Computed values

When InBr (Cmcm, orthorhombic) is calculated with DFT (r2SCAN) (remark: of the electrons alone, at long wavelengths), the optical refractive index is 2.62 and the refractive index anisotropy (Δn) is 0.276.